Calculated properties

[HSE06] baddeleyite-type HfO₂, defect pair of substitutional Sn on the Hf site and substitutional Ti on the Hf site, charge -1, spin 1/2, about C1 symmetry, nucleus: O with 1 Hf at 2.01 Å, 1 Sn at 2.02 Å and 1 Ti at 2.06 Å, 2.06 Å from the atom with the most spin: isotropic ¹⁷O hyperfine coupling a = 2.91 MHz, axial ¹⁷O hyperfine coupling b (A∥ = a + 2b) = -0.63 MHz, quadrupole coupling eQVzz/h of ¹⁷O = -3.05 MHz, field-gradient asymmetry η = 0.50, net spin on the atom (in its Voronoi cell) = 0.002 electrons, net p spin on the atom (in its PAW sphere) = -0.008 electrons